Computed values

Q: What does MACE-MPA-0 (machine-learned potential) give for trigonal Ti4Si2CN in P-3m1, no. 164?
A: The E_form is -1.05 eV per atom.

Task: estimate the AM05 result for orthorhombic MgZr3Ir2NiZn2 in Amm2, no. 38 (remark: doubtful: it includes the strain energy of another functional's geometry).
Answer: E_form -0.54 eV per atom

Task: estimate the HSE result for monoclinic LaYSi2O7 in C2/c, no. 15 (ordered C2 structure with 33% unlike-atom pairs).
Answer: E_form -3.39 eV per atom

Q: What does MACE-MPA-0 (machine-learned potential) give for tetragonal Fe2Ir4GaAl in P4/mmm, no. 123?
A: The E_form is -0.34 eV per atom.

Q: What does LDA give for tetragonal MgPbBi2 in P4/mmm, no. 123?
A: The E_form is -0.05 eV per atom.

Q: What does LDA give for InGa2Al3P6 in R3?
A: The E_form is -0.46 eV per atom.

Task: estimate the r²SCAN+D3(BJ) result for tetragonal carbon dioxide in P42/mnm, no. 136 (initially P42/mnm).
Answer: E_form -1.40 eV per atom

Q: What does rVV10 give for monoclinic C5H13Cl3N2Mg in P21, no. 4?
A: The E_form is -0.51 eV per atom.

Task: estimate the vdW-DF-cx result for MgZrPdIn in F-43m.
Answer: E_form -0.44 eV per atom

Q: What does GGA-PBEsol give for tetragonal LuFeNSe in P4/mmm, no. 123 (remark: not the ground state)?
A: The E_form is -0.57 eV per atom.

Task: estimate the GGA-PBEsol result for hexagonal La3CuTiSe7 in P63, no. 173.
Answer: E_form -1.57 eV per atom

Q: What does WC give for triclinic Ba2MnN3 in P-1, no. 2 (remark: doubtful: it includes the strain energy of another functional's geometry)?
A: The E_form is -1.12 eV per atom.

Task: estimate the GGA-PBEsol result for cubic Sc6SnGeN in F-43m, no. 216.
Answer: E_form -0.91 eV per atom

Q: What does HSE give for cubic ZrRuFeSn in P-43m, no. 215 (remark: doubtful: it includes the strain energy of another functional's geometry)?
A: The E_form is -0.34 eV per atom.

Task: estimate the RPA@r²SCAN result for monoclinic PdPtTi2 in Pm, no. 6 (remark: doubtful: it includes the strain energy of another functional's geometry).
Answer: E_form -0.76 eV per atom

Q: What does r²SCAN+rVV10 give for Sn5S6 in R-3m?
A: The E_form is -0.47 eV per atom.

Q: What does OFR2 give for CaCu4P2 in P42/mnm (remark: doubtful: it includes the strain energy of another functional's geometry)?
A: The E_form is -0.48 eV per atom.

Task: estimate the r²SCAN+rVV10 result for orthorhombic HfIrNi in Cmcm, no. 63.
Answer: E_form -0.69 eV per atom

Task: estimate the GGA-PBEsol result for rhombohedral strontium hexafluorogermanate in R-3, no. 148.
Answer: E_form -3.13 eV per atom

Task: estimate the GGA-PBEsol result for triclinic Ca2LaRuO6 in P-1, no. 2.
Answer: E_form -2.43 eV per atom

Q: What does r²SCAN give for orthorhombic InGa3PBi3 in Pmm2, no. 25?
A: The E_form is -0.07 eV per atom.

Q: What does GGA-PBEsol give for Ba2Ag4Sn3As in P-4m2?
A: The E_form is -0.42 eV per atom.

Task: estimate the GGA-PBEsol result for USn2 in Cmmm.
Answer: E_form -0.07 eV per atom

Task: estimate the MACE-MPA-0 (machine-learned potential) result for YbMnIn5 in P4/mmm.
Answer: E_form -0.17 eV per atom

Q: What does SevenNet-l3i5 (machine-learned potential) give for tetragonal W4Ag in I4/m, no. 87?
A: The E_form is 0.42 eV per atom.

Task: estimate the GGA-PBEsol result for cubic LiBa4Ta3O12 in Im-3m, no. 229.
Answer: E_form -3.05 eV per atom

Q: What does PET-OMAD-S (machine-learned potential) give for trigonal Mg2Al2S2Se3 in P-3m1, no. 164 (remark: doubtful: it includes the strain energy of another functional's geometry)?
A: The E_form is -1.12 eV per atom.

Task: estimate the GGA-PBEsol result for Y4Au3Zn in P4/mmm.
Answer: E_form -0.75 eV per atom

Task: estimate the WC result for Ba2InTe4 in P21/m (remark: doubtful: it includes the strain energy of another functional's geometry).
Answer: E_form -1.18 eV per atom

Q: What does HSE give for cubic Gd3InO in Pm-3m, no. 221 (remark: doubtful: it includes the strain energy of another functional's geometry)?
A: The E_form is -1.42 eV per atom.

Q: What does LDA give for cubic PtRh3Al4 in Im-3m, no. 229?
A: The E_form is -1.05 eV per atom.

Task: estimate the optPBE-vdW result for triclinic Cu2HgSnS2Se2 in P1, no. 1 (remark: doubtful: it includes the strain energy of another functional's geometry).
Answer: E_form -0.29 eV per atom